First-principles data

tetragonal InGaAl8N10 (P4/m, no. 83) was studied in DFT-HSE06, where its alloy formation enthalpy from the I4/m parent compounds GaAl4N5 and InAl4N5 equals 11.14 meV/atom.